Simulation summary

[HSE] AlN, carbon-magnesium pair (CN–MgAl), charge 0, spin 1, about Cs symmetry, nucleus: N with 4 Al at 1.87 to 1.92 Å, 3.11 Å from the atom with the most spin, mean of 2 alike (remark: the ground state is unsure): smallest-magnitude principal value of the ¹⁴N hyperfine tensor = 0.19 MHz, ¹⁴N principal hyperfine coupling constant (middle by magnitude) = 0.20 MHz, largest-magnitude principal value of the ¹⁴N hyperfine tensor = 5.66 MHz, core-polarization correction to the ¹⁴N Fermi-contact hyperfine coupling = -1.70 MHz
[HSE] GaN, potassium on the gallium site (KGa), charge -1, spin 1/2, about Cs symmetry, nucleus: N with 3 Ga at 1.94 to 1.96 Å and 1 K at 2.33 Å, with the most spin: smallest-magnitude principal value of the ¹⁴N hyperfine tensor = -7.55 MHz, ¹⁴N principal hyperfine coupling constant (middle by magnitude) = -7.60 MHz, largest-magnitude principal value of the ¹⁴N hyperfine tensor = 111 MHz, core-polarization correction to the ¹⁴N Fermi-contact hyperfine coupling = -40.2 MHz
[HSE] alpha-quartz SiO2, nitrogen-sulfur pair (NO–SO), charge 0, spin 1/2, about C1 symmetry, nucleus: N with 2 Si at 1.68 to 1.69 Å, part of the defect and with the most spin: smallest-magnitude principal value of the ¹⁴N hyperfine tensor = -13.4 MHz, ¹⁴N principal hyperfine coupling constant (middle by magnitude) = -14.4 MHz, largest-magnitude principal value of the ¹⁴N hyperfine tensor = 93.9 MHz, core-polarization correction to the ¹⁴N Fermi-contact hyperfine coupling = -35.6 MHz
[HSE] Si2N2O (space group Cmc21), Co on Si's site, charge 0, spin 5/2, about C1 symmetry, nucleus: N with 2 Si at 1.72 Å and 1 Co at 1.81 Å, 1.81 Å from the atom with the most spin: smallest-magnitude principal value of the ¹⁴N hyperfine tensor = 4.08 MHz, ¹⁴N principal hyperfine coupling constant (middle by magnitude) = 9.20 MHz, largest-magnitude principal value of the ¹⁴N hyperfine tensor = 12.0 MHz, core-polarization correction to the ¹⁴N Fermi-contact hyperfine coupling = -4.50 MHz
[HSE] beta-Si3N4, palladium on the silicon site (PdSi), charge -3, spin 1/2, about C1 symmetry, nucleus: N with 3 Si at 1.72 to 1.77 Å, 3.14 Å from the atom with the most spin: smallest-magnitude principal value of the ¹⁴N hyperfine tensor = 3.76 MHz, ¹⁴N principal hyperfine coupling constant (middle by magnitude) = 3.79 MHz, largest-magnitude principal value of the ¹⁴N hyperfine tensor = 6.83 MHz, core-polarization correction to the ¹⁴N Fermi-contact hyperfine coupling = -0.83 MHz
[HSE] hexagonal BN, aluminum-nitrogen pair (AlB–NB), at the measured lattice, charge +1, spin 1/2, about C1 symmetry, nucleus: N with 3 N at 1.34 to 1.40 Å, part of the defect and with the most spin: smallest-magnitude principal value of the ¹⁴N hyperfine tensor = 12.1 MHz, ¹⁴N principal hyperfine coupling constant (middle by magnitude) = 12.3 MHz, largest-magnitude principal value of the ¹⁴N hyperfine tensor = 107 MHz, core-polarization correction to the ¹⁴N Fermi-contact hyperfine coupling = -32.6 MHz
[HSE] beta-Ga2O3 (space group C2/m, #12), lithium-nitrogen pair (LiGa–NO), charge 0, spin 1/2, on the O site with 3 Ga at a mean 1.91 Å and the Ga site with 6 O at a mean 2.00 Å, about C1 symmetry, nucleus: N with 1 O at 1.36 Å and 2 Ga at 1.94 to 2.11 Å, part of the defect and with the most spin: smallest-magnitude principal value of the ¹⁴N hyperfine tensor = 0.61 MHz, ¹⁴N principal hyperfine coupling constant (middle by magnitude) = -2.14 MHz, largest-magnitude principal value of the ¹⁴N hyperfine tensor = 113 MHz, core-polarization correction to the ¹⁴N Fermi-contact hyperfine coupling = -37.8 MHz
[HSE] bixbyite In2O3, nitrogen-zinc pair (NO–ZnIn), charge -1, spin 1/2, on the In site with 6 O at a mean 2.19 Å, about C1 symmetry, nucleus: N with 3 In at 2.11 to 2.16 Å, part of the defect and with the most spin: smallest-magnitude principal value of the ¹⁴N hyperfine tensor = -11.6 MHz, ¹⁴N principal hyperfine coupling constant (middle by magnitude) = -12.0 MHz, largest-magnitude principal value of the ¹⁴N hyperfine tensor = 105 MHz, core-polarization correction to the ¹⁴N Fermi-contact hyperfine coupling = -40.6 MHz
[HSE] hafnon (HfSiO4), nitrogen-nitrogen pair (NO–NO), charge +1, spin 1/2, about C1 symmetry, nucleus: N with 1 N at 1.37 Å, 1 Si at 1.78 Å and 1 Hf at 2.14 Å, part of the defect and with the most spin (remark: a lower, rearranged state exists): smallest-magnitude principal value of the ¹⁴N hyperfine tensor = -2.45 MHz, ¹⁴N principal hyperfine coupling constant (middle by magnitude) = -3.39 MHz, largest-magnitude principal value of the ¹⁴N hyperfine tensor = 90.8 MHz, core-polarization correction to the ¹⁴N Fermi-contact hyperfine coupling = -30.9 MHz